DFT results

Formula & Symmetry & Case & Method & Result \\
\hline
SnZnTe$_{2}$ & P4mm, No. 99 & - & vdW-DF-cx & lowest optical phonon at the zone centre (negative if imaginary) 17.48 cm⁻¹ \\
ordered AlP$_{0.25}$Sb$_{0.75}$ & Pmm2, No. 25 & (001) in-plane biaxial strain of +1% & GGA-PBEsol & lowest optical phonon at the zone centre (negative if imaginary) 57.95 cm⁻¹ \\
Ag2GeO3 & Cmc21 & - & MACE-MPA-0 (machine-learned potential) & lowest optical phonon at the zone centre (negative if imaginary) 20.36 cm⁻¹ \\
Cd2SSe & P3m1 & - & GGA-PBE & lowest optical phonon at the zone centre (negative if imaginary) 38.57 cm⁻¹ \\
ordered Mg$_{0.4}$Zn$_{0.6}$O & R3m, No. 160 & - & rigid-ion Morse (force field) & lowest optical phonon at the zone centre (negative if imaginary) 54.05 cm⁻¹ \\
vacancy-ordered double perovskite Cs$_{2}$TeCl$_{6}$ & Fm$\bar{3}$m, No. 225 & (001) in-plane biaxial strain of -2% & r²SCAN & lowest optical phonon at the zone centre (negative if imaginary) 46.11 cm⁻¹; mean electronic relative permittivity 3.189; long-wavelength refractive index (mean over directions) 1.786; birefringence (extraordinary less ordinary index) -0.001 \\
BeSO$_{4}$ & F$\bar{4}$3m, No. 216 & - & r²SCAN & lowest optical phonon at the zone centre (negative if imaginary) -144.3 cm⁻¹ \\
CsRbSbTlCl$_{6}$ & F$\bar{4}$3m, No. 216 & - & PET-MAD-S 1.6 (machine-learned potential) & lowest optical phonon at the zone centre (negative if imaginary) -57.97 cm⁻¹ \\
NbW2 & I4/mmm & +1.6% biaxial strain in the (001) plane, other dimensions held & GGA-PBE & lowest optical phonon at the zone centre (negative if imaginary) 144.2 cm⁻¹ \\
PbTiO$_{3}$ & P6$_{3}$/mmc, No. 194 & - & GGA-PBEsol & lowest optical phonon at the zone centre (negative if imaginary) -92.83 cm⁻¹ \\
Hf$_{3}$Sb$_{2}$S$_{3}$ & P$\bar{6}$2m, No. 189 & - & PET-OMAD-S (machine-learned potential) & lowest optical phonon at the zone centre (negative if imaginary) 83.58 cm⁻¹ \\
In$_{5}$PAs$_{3}$Sb & R3m, No. 160 & - & r²SCAN & lowest optical phonon at the zone centre (negative if imaginary) 29.04 cm⁻¹ \\
Sn$_{3}$GeSi$_{2}$N$_{8}$ & Pm, No. 6 & - & PET-OMAD-S+D3(BJ) (machine-learned potential) & lowest optical phonon at the zone centre (negative if imaginary) -65.47 cm⁻¹ \\
CdZnSeTe & P3m1, No. 156 & uniaxial [1$\bar{1}$00] strain of -1.5% & Stillinger-Weber (force field) & lowest optical phonon at the zone centre (negative if imaginary) 68.65 cm⁻¹ \\
In3AsSb2 & Imm2 & +0.75% uniaxial strain along [100] & MACE-MPA-0 (machine-learned potential) & lowest optical phonon at the zone centre (negative if imaginary) 46.28 cm⁻¹ \\
LaB6 & Pm-3m & at 2 GPa & GGA-PBEsol & lowest optical phonon at the zone centre (negative if imaginary) 190.2 cm⁻¹ \\
wurtzite InAs & P63mc & - & r²SCAN & lowest optical phonon at the zone centre (negative if imaginary) 41.87 cm⁻¹ \\
In2SiO5 & Pnma & - & SevenNet-0 (machine-learned potential) & lowest optical phonon at the zone centre (negative if imaginary) 37.60 cm⁻¹ \\
In$_{2}$GaP$_{3}$ & I$\bar{4}$m2, No. 119 & (110) biaxial strain, ε$_{∥}$ = -3%, ε$_{⊥}$ = 0 & PET-MAD-S 1.6 (machine-learned potential) & lowest optical phonon at the zone centre (negative if imaginary) 61.68 cm⁻¹ \\
α-Ti & P63/mmc & +2.4% biaxial strain in the (0001) plane, other dimensions held & PET-MAD-S 1.6 (machine-learned potential) & lowest optical phonon at the zone centre (negative if imaginary) 118.4 cm⁻¹ \\
Sn$_{2}$GeSe$_{6}$ & P$\bar{3}$1m, No. 162 & - & DFT-LDA & lowest optical phonon at the zone centre (negative if imaginary) 48.40 cm⁻¹ \\
NiCuZn$_{2}$ & Pmmm, No. 47 & - & PET-OMat-S (machine-learned potential) & lowest optical phonon at the zone centre (negative if imaginary) 125.6 cm⁻¹ \\
RuIrSi$_{2}$ & P2$_{1}$, No. 4 & - & MACE-MPA-0 (machine-learned potential) & lowest optical phonon at the zone centre (negative if imaginary) 70.03 cm⁻¹ \\
ordered Ga$_{0.5}$In$_{0.5}$Sb & Cm, No. 8 & - & PET-MAD-S 1.6 (machine-learned potential) & lowest optical phonon at the zone centre (negative if imaginary) 38.21 cm⁻¹ \\